{"compound": "Ti4O", "space_group": "#64", "method": "r2SCAN", "bulk modulus [GPa]": 149}